We ran DFT (PBEsol) on antiperovskite Fe₃NRh (space group Pm3̄m) and found that its phonon-limited electrical resistivity at room temperature in the lowest-resistivity direction is 29.04 uOhm cm, its average phonon-limited current spin polarization is 39 %, its magnitude of the average transport spin polarization (electron–phonon scattering only) is 39 % and its maximum spin polarization of the phonon-limited current over all directions is 39 %.

We ran DFT (r2SCAN) on LaOs2SiP (space group I4mm) and found that its phonon-limited electrical resistivity at room temperature in the lowest-resistivity direction is 16.46 uOhm cm, its maximum-to-minimum directional resistivity ratio is 2.82, its electrical resistivity due to phonon scattering at 77 K, calculated with Ziman's formula and the r2SCAN functional is 4.48 uOhm cm, its phonon-limited temperature coefficient of resistivity α (r2SCAN, 300 K) is 0.37 % per K, its Drude mean free time of electrons at room temperature from the r2SCAN functional is 10.7 fs and its Drude plasma frequency calculated with r2SCAN is 3.98 eV.

We ran DFT (PBEsol) on hexagonal CaCeSi₄ (space group P6/mmm) and found that its phonon-limited electrical resistivity at room temperature in the lowest-resistivity direction is 23.67 uOhm cm, its maximum-to-minimum directional resistivity ratio is 2.97, its phonon-limited electrical resistivity at 77 K from the Ziman formula is 4.27 uOhm cm, its phonon-limited TCR at room temperature is 0.38 % per K, its Drude relaxation time at room temperature is 13.9 fs and its unscreened plasma energy ħω_p calculated with the PBEsol functional is 3.40 eV.

When tetragonal CuLaSb₂ (space group P4/nmm) is calculated with DFT (PBEsol), the phonon-limited electrical resistivity at room temperature in the lowest-resistivity direction is 20.08 uOhm cm, the maximum-to-minimum directional resistivity ratio is 7.43 and the square-wire resistivity ρ (w = 8 nm, T = 300 K) is 41.9 uOhm cm.

We ran DFT (PBEsol) on hexagonal ordered Na₀.₅Li₀.₅Pd (space group P6̄m2) and found that its phonon-limited electrical resistivity at room temperature in the lowest-resistivity direction is 3.39 uOhm cm, its maximum-to-minimum directional resistivity ratio is 2.18, its phonon-limited electrical resistivity at 77 K from the Ziman formula is 0.70 uOhm cm, its phonon-limited TCR at room temperature is 0.36 % per K, its Drude relaxation time at room temperature is 32.2 fs and its unscreened plasma energy ħω_p calculated with the PBEsol functional is 6.07 eV.

When tetragonal H₄MoNb (space group P4/mmm) is calculated with DFT (r2SCAN), the phonon-limited electrical resistivity at room temperature in the lowest-resistivity direction is 17.89 uOhm cm.

We ran DFT (PBEsol) on hexagonal Ca₂NNa (space group P6₃/mmc) and found that its phonon-limited electrical resistivity at room temperature in the lowest-resistivity direction is 6.06 uOhm cm, its maximum-to-minimum directional resistivity ratio is 25.51, its phonon-limited electrical resistivity at 77 K from the Ziman formula is 1.32 uOhm cm, its phonon-limited TCR at room temperature is 0.377 % per K, its Drude relaxation time at room temperature is 42.9 fs and its unscreened plasma energy ħω_p calculated with the PBEsol functional is 3.58 eV.

When orthorhombic ordered Mg₀.₅Cd₀.₅ (space group Pmma) is calculated with DFT (PBEsol), the phonon-limited electrical resistivity at room temperature in the lowest-resistivity direction is 5.36 uOhm cm, the maximum-to-minimum directional resistivity ratio is 1.47, the phonon-limited electrical resistivity at 77 K from the Ziman formula is 1.21 uOhm cm, the phonon-limited TCR at room temperature is 0.35 % per K, the Drude relaxation time at room temperature is 15.7 fs and the unscreened plasma energy ħω_p calculated with the PBEsol functional is 6.98 eV.

When trigonal SeTeZr (space group P3̄m1) is calculated with DFT (r2SCAN), the phonon-limited electrical resistivity at room temperature in the lowest-resistivity direction is 116.00 uOhm cm, the maximum-to-minimum directional resistivity ratio is 10.95, the electrical resistivity due to phonon scattering at 77 K, calculated with Ziman's formula and the r2SCAN functional is 33.03 uOhm cm, the phonon-limited temperature coefficient of resistivity α (r2SCAN, 300 K) is 0.35 % per K, the Drude mean free time of electrons at room temperature from the r2SCAN functional is 9.2 fs and the Drude plasma frequency calculated with r2SCAN is 1.79 eV.

When cubic Ga₃Lu (space group Pm3̄m) is calculated with DFT (PBEsol), the phonon-limited electrical resistivity at room temperature in the lowest-resistivity direction is 11.61 uOhm cm, the maximum-to-minimum directional resistivity ratio is 1.00, the phonon-limited electrical resistivity at 77 K from the Ziman formula is 2.12 uOhm cm, the phonon-limited TCR at room temperature is 0.35 % per K, the Drude relaxation time at room temperature is 7.8 fs and the unscreened plasma energy ħω_p calculated with the PBEsol functional is 7.35 eV.

When trigonal C₂NTh₃ (space group P3̄m1) is calculated with DFT (PBEsol), the phonon-limited electrical resistivity at room temperature in the lowest-resistivity direction is 43.42 uOhm cm, the maximum-to-minimum directional resistivity ratio is 1.24, the phonon-limited electrical resistivity at 77 K from the Ziman formula is 3.90 uOhm cm, the phonon-limited TCR at room temperature is 0.41 % per K, the Drude relaxation time at room temperature is 5.8 fs and the unscreened plasma energy ħω_p calculated with the PBEsol functional is 4.27 eV.

We ran DFT (r2SCAN) on hexagonal Pd₅Sr (space group P6/mmm) and found that its phonon-limited electrical resistivity at room temperature in the lowest-resistivity direction is 17.36 uOhm cm, its maximum-to-minimum directional resistivity ratio is 1.31, its electrical resistivity due to phonon scattering at 77 K, calculated with Ziman's formula and the r2SCAN functional is 4.14 uOhm cm, its phonon-limited temperature coefficient of resistivity α (r2SCAN, 300 K) is 0.35 % per K, its Drude mean free time of electrons at room temperature from the r2SCAN functional is 10.9 fs and its Drude plasma frequency calculated with r2SCAN is 4.67 eV.

When hexagonal Li₂PdPt (space group P6̄m2) is calculated with DFT (r2SCAN), the phonon-limited electrical resistivity at room temperature in the lowest-resistivity direction is 2.96 uOhm cm, the maximum-to-minimum directional resistivity ratio is 3.95, the electrical resistivity due to phonon scattering at 77 K, calculated with Ziman's formula and the r2SCAN functional is 0.65 uOhm cm, the phonon-limited temperature coefficient of resistivity α (r2SCAN, 300 K) is 0.36 % per K, the Drude mean free time of electrons at room temperature from the r2SCAN functional is 28.5 fs and the Drude plasma frequency calculated with r2SCAN is 6.60 eV.

When orthorhombic Li₂Tl (space group Cmcm) is calculated with DFT (PBEsol), the phonon-limited electrical resistivity at room temperature in the lowest-resistivity direction is 13.32 uOhm cm, the maximum-to-minimum directional resistivity ratio is 1.82, the phonon-limited electrical resistivity at 77 K from the Ziman formula is 3.41 uOhm cm, the phonon-limited TCR at room temperature is 0.36 % per K, the Drude relaxation time at room temperature is 8.5 fs and the unscreened plasma energy ħω_p calculated with the PBEsol functional is 5.66 eV.

When tetragonal HMgRh (space group P4/mmm) is calculated with DFT (PBEsol), the phonon-limited electrical resistivity at room temperature in the lowest-resistivity direction is 3.00 uOhm cm, the maximum-to-minimum directional resistivity ratio is 2.30, the phonon-limited electrical resistivity at 77 K from the Ziman formula is 0.59 uOhm cm, the phonon-limited TCR at room temperature is 0.43 % per K, the Drude relaxation time at room temperature is 29.1 fs and the unscreened plasma energy ħω_p calculated with the PBEsol functional is 5.91 eV.

When rhombohedral ordered Rb₀.₅K₀.₅Cu₂Si (space group R3̄m) is calculated with DFT (PBEsol), the phonon-limited electrical resistivity at room temperature in the lowest-resistivity direction is 12.17 uOhm cm, the maximum-to-minimum directional resistivity ratio is 78.20, the phonon-limited electrical resistivity at 77 K from the Ziman formula is 3.49 uOhm cm, the phonon-limited TCR at room temperature is 0.35 % per K, the Drude relaxation time at room temperature is 10.2 fs and the unscreened plasma energy ħω_p calculated with the PBEsol functional is 5.14 eV.

We ran DFT (r2SCAN) on tetragonal Ta₂Te (space group P4/nmm) and found that its phonon-limited electrical resistivity at room temperature in the lowest-resistivity direction is 182.55 uOhm cm.

When orthorhombic Ba₂ClGe₂K (space group Cmmm) is calculated with DFT (PBEsol), the phonon-limited electrical resistivity at room temperature in the lowest-resistivity direction is 36.29 uOhm cm, the maximum-to-minimum directional resistivity ratio is 19.19, the phonon-limited electrical resistivity at 77 K from the Ziman formula is 13.12 uOhm cm, the phonon-limited TCR at room temperature is 0.35 % per K, the Drude relaxation time at room temperature is 18.1 fs and the unscreened plasma energy ħω_p calculated with the PBEsol functional is 1.99 eV.

When tetragonal CoLaSi₃ (space group I4mm) is calculated with DFT (PBEsol), the phonon-limited electrical resistivity at room temperature in the lowest-resistivity direction is 24.54 uOhm cm, the maximum-to-minimum directional resistivity ratio is 1.35, the phonon-limited electrical resistivity at 77 K from the Ziman formula is 2.65 uOhm cm, the phonon-limited TCR at room temperature is 0.40 % per K, the Drude relaxation time at room temperature is 12.8 fs and the unscreened plasma energy ħω_p calculated with the PBEsol functional is 3.76 eV.

When orthorhombic CaZn₂ (space group Imma) is calculated with DFT (PBEsol), the phonon-limited electrical resistivity at room temperature in the lowest-resistivity direction is 17.82 uOhm cm, the maximum-to-minimum directional resistivity ratio is 1.33, the phonon-limited electrical resistivity at 77 K from the Ziman formula is 3.76 uOhm cm, the phonon-limited TCR at room temperature is 0.35 % per K, the Drude relaxation time at room temperature is 11.2 fs and the unscreened plasma energy ħω_p calculated with the PBEsol functional is 4.59 eV.

We ran DFT (PBEsol) on tetragonal In₂MgNa (space group P4/mmm) and found that its phonon-limited electrical resistivity at room temperature in the lowest-resistivity direction is 6.51 uOhm cm, its maximum-to-minimum directional resistivity ratio is 2.86, its phonon-limited electrical resistivity at 77 K from the Ziman formula is 1.74 uOhm cm, its phonon-limited TCR at room temperature is 0.34 % per K, its Drude relaxation time at room temperature is 10.2 fs and its unscreened plasma energy ħω_p calculated with the PBEsol functional is 7.59 eV.

We ran DFT (r2SCAN) on trigonal LiNiSb₂ (space group P3̄m1) and found that its phonon-limited electrical resistivity at room temperature in the lowest-resistivity direction is 11.35 uOhm cm, its maximum-to-minimum directional resistivity ratio is 2.64, its electrical resistivity due to phonon scattering at 77 K, calculated with Ziman's formula and the r2SCAN functional is 2.60 uOhm cm, its phonon-limited temperature coefficient of resistivity α (r2SCAN, 300 K) is 0.36 % per K, its Drude mean free time of electrons at room temperature from the r2SCAN functional is 13.2 fs and its Drude plasma frequency calculated with r2SCAN is 5.09 eV.

When hexagonal PdSb₂Zr₆ (space group P6̄2m) is calculated with DFT (r2SCAN), the phonon-limited electrical resistivity at room temperature in the lowest-resistivity direction is 21.92 uOhm cm, the maximum-to-minimum directional resistivity ratio is 6.05, the electrical resistivity due to phonon scattering at 77 K, calculated with Ziman's formula and the r2SCAN functional is 8.29 uOhm cm, the phonon-limited temperature coefficient of resistivity α (r2SCAN, 300 K) is 0.356 % per K, the Drude mean free time of electrons at room temperature from the r2SCAN functional is 9.6 fs and the Drude plasma frequency calculated with r2SCAN is 3.22 eV.

When tetragonal HPdSr (space group P4/mmm) is calculated with DFT (PBEsol), the phonon-limited electrical resistivity at room temperature in the lowest-resistivity direction is 5.33 uOhm cm, the maximum-to-minimum directional resistivity ratio is 2.46, the phonon-limited electrical resistivity at 77 K from the Ziman formula is 1.43 uOhm cm, the phonon-limited TCR at room temperature is 0.502 % per K, the Drude relaxation time at room temperature is 17.7 fs and the unscreened plasma energy ħω_p calculated with the PBEsol functional is 5.60 eV.